Simulation summary

Q: What does PBEsol give for neutral Ag_Cu (next to 2 Ag, 4 Cu, 2 Ni and 4 Sn) in monoclinic NiAg5Cu6Sn4 intermetallic (Pm) (32-atom cell, from the pure elements)?
A: The E_f is 0.17 eV.

Task: estimate the r2SCAN result for Zr_Ca in monoclinic CaRuZn intermetallic (C2/m) (1 in 12).
Answer: substitutional energy -0.14 eV

Q: What does PET-MAD-S 1.6 (machine-learned potential) give for monoclinic Al3GaInN7Y2 (Cm)?
A: The VRH shear modulus G is 60.25 GPa, the Young's modulus (Voigt–Reuss–Hill average) is 160.3 GPa, the largest normal-mode wavenumber at the simulation cell's Brillouin-zone center is 761.1 cm⁻¹, the mixing energy relative to In3GaAl3N7 and Y3GaAl3N7 in the Cm structure is 3.633 meV per atom, the ν_H is 0.330 and the aggregate compressional wave velocity V_P is 6.986 km s⁻¹.

Q: What does r2SCAN+SOC give for the (10-10) facet of trigonal PdAuSb2 (palladium gold antimonide) (P-3m1) (14.7 Å film)?
A: The specific surface energy is 0.55 J m⁻².

Q: What does PBEsol give for La substituting for Ba in Ba2OsHO6 (Cm) (1 in 10) (remark: not the ground state)?
A: The total spin magnetic moment of the cell is 5.905 μB and the maximum local spin moment is 0.538 μB.

Task: estimate the r2SCAN result for a neutral Sb-on-Cd antisite (6-fold site) in Cd2InSbO6 (R3) (30-atom cell).
Answer: average displacement of first-nearest-neighbor atoms away from the defect site -0.055 Å and maximum host-atom displacement 0.184 Å

Q: What does r2SCAN give for Cs2Rb2K4PdPt3Te8 (P1)?
A: The calculated energy band gap is 1.05 eV.

Task: estimate the PBEsol result for monoclinic Hf2ZrScAl6 intermetallic (C2).
Answer: average volume per atom 18.1 Å3/atom

Q: What does PBEsol give for WGeSi (Fmm2)?
A: The DOS near E_F (about ±0.4 eV) is 0.200 states/eV per atom.

Task: estimate the r2SCAN result for a (001)-oriented cubic HfPo surface (Fm-3m) (8.9 Å film) (remark: doubtful).
Answer: DOS near E_F (about ±0.2 eV) 1.411 states/eV per atom

Q: What does r2SCAN give for Ca4AgAu2Bi (R-3m)?
A: The average volume per atom is 26.6 Å3/atom.

Task: estimate the HISS result for the (110) facet of tetragonal Y3Rh2Sn intermetallic (P4/mmm) (9.5 Å film) (remark: doubtful: it includes the strain energy of another functional's geometry).
Answer: specific surface energy 1.17 J m⁻²

Task: estimate the LDA result for WAlO4 (P21/c).
Answer: DOS near E_F (about ±0.4 eV) 0.461 states/eV per atom

Task: estimate the HSE06 result for monoclinic Al2As3In3P2 (Cm).
Answer: average volume per atom 25.0 Å3/atom

Q: What does r2SCAN give for Ge_Si in hexagonal Sc2Co3Si (scandium cobalt silicide) (P6_3/mmc) (1 in 6)?
A: The substitutional energy is 0.59 eV.

Task: estimate the r2SCAN result for triclinic Ti5V3O16 (titanium vanadium oxide) (P1).
Answer: mass per unit volume 4.255 g/cc, mean distance to the closest neighbouring atom 1.835 Å, lattice parameter along the a axis 5.123 Å, b-axis lattice constant 5.402 Å, lattice parameter c 9.139 Å and average distance from Ti to its 6 nearest neighbors 1.963 Å

Q: What does PET-OMat-S (machine-learned potential) give for cubic Ti8Mo4NiRh3 intermetallic (Pm-3m)?
A: The B_0 is 178 GPa.

Task: estimate the r2SCAN result for a (111)-oriented Pd surface (17.9 Å film).
Answer: DOS near E_F (about ±0.2 eV) 2.175 states/eV per atom

Task: estimate the r2SCAN result for hexagonal FeZn2Al6 intermetallic (P-62m).
Answer: DOS near E_F (about ±0.4 eV) 0.374 states/eV per atom

Q: What does PBEsol give for rhombohedral Zr2NiIr3 intermetallic (R-3m)?
A: The DOS near E_F (about ±0.4 eV) is 0.973 states/eV per atom.

Q: What does HSE06 give for 2H-BaNiO3?
A: The calculated width of the largest electronic gap close to E_F is 3.147 eV and the calculated highest occupied to lowest unoccupied eigenvalue gap is 3.147 eV.

Q: What does vdW-DF3-opt2 give for triclinic BSTe (P-1)?
A: The calculated energy band gap is 0.71 eV.

Task: estimate the mBEEF result for neutral N_B in monoclinic As2BGa3N2 (Cm) (32-atom cell, from the pure elements) (remark: doubtful: it includes the strain energy of another functional's geometry).
Answer: E_f 4.12 eV

Q: What does r2SCAN give for a neutral Li vacancy in LiCrS2 (C2/m) (32-atom cell) (remark: doubtful)?
A: The total spin magnetic moment of the cell is 0.000 μB and the maximum local spin moment is 2.654 μB.

Q: What does B3PW91 give for neutral V_S in rhombohedral BaHfS3 (barium hafnium sulfide) (R-3c) (30-atom cell) (remark: doubtful: the moment doesn't fit the electron count, so bands are partly filled on this k-mesh)?
A: The calculated width of the largest electronic gap close to E_F is 1.894 eV, the calculated highest occupied to lowest unoccupied eigenvalue gap is 0.000 eV, the total spin magnetic moment of the cell is 1 μB and the maximum local spin moment is 0.178 μB.

Task: estimate the r2SCAN+D3(BJ) result for a (001)-oriented tetragonal ordered Mg0.2Cd0.8O surface (I4/m) (4.6 Å film) (remark: doubtful: it includes the strain energy of another functional's geometry).
Answer: specific surface energy 0.99 J m⁻²

Task: estimate the r2SCAN result for CsRbMnI6 (F-43m).
Answer: net magnetization 0.33 μB per atom

Task: estimate the LDA result for Cs2AlH5 (P4/mmm).
Answer: average volume per atom 17.7 Å3/atom

Task: estimate the HSE06 result for the (110) facet of tetragonal Ag3CuAl3 intermetallic (I4mm) (10.5 Å film) (remark: doubtful: it includes the strain energy of another functional's geometry).
Answer: specific surface energy 0.90 J m⁻²

Task: estimate the r2SCAN+SOC result for Sb substituting for Hg (site 1 of 2) in MgHgSe2 (P1) (1 in 8) (remark: doubtful: it includes the strain energy of another functional's geometry).
Answer: substitutional energy 1.41 eV

Task: estimate the revTPSS result for neutral V_Sn (site 4 of 4) in orthorhombic ordered Sn0.5Si0.125Ge0.375 (Pmm2) (32-atom cell).
Answer: DOS near E_F (about ±0.4 eV) 0.228 states/eV per atom

Task: estimate the PBEsol result for neutral V_O (site 2 of 4) in orthorhombic MgFeCr4O8 (magnesium iron chromium oxide) (Imm2) (28-atom cell).
Answer: DOS near E_F (about ±0.4 eV) 0.246 states/eV per atom, spin polarization near E_F -92.73 %, total spin magnetic moment of the cell 8 μB and maximum local spin moment 3.271 μB